When a defect pair of a vanadium dopant on a silicon site and a phosphorus dopant on a carbon site in 4H-SiC (#186) (4H polytype, charge 0, spin 1, on the quasi-cubic site of C and the quasi-cubic site of Si, about C3v symmetry, nucleus: V with 4 C at 1.99 to 2.47 Å and 1 P at 2.28 Å, part of the defect and with the most spin) is calculated with r²SCAN on HSE06 geometries (remark: transition-metal guests' couplings missed their lab check; the orbital term is left out, and may be large), the A_iso(⁵¹V) is -29.1 MHz and the vanadium-51 axial hyperfine parameter b (with A∥ = a + 2b) is 36.2 MHz.